Q: What does r2SCAN+rVV10 give for C4H12Cl4S2Zr (Cc)?
A: The electron density-of-states effective mass is 13 m₀, the N_C (300 K) is 1.2e+21 per cm³, the energy distance from the lowest conduction band to the next is 0.00 eV, the effective mass of a hole (m*_h) is 8.6 m₀, the hole DOS mass m_dh is 10 m₀ and the effective DOS N_v (T = 300 K) is 8.4e+20 per cm³.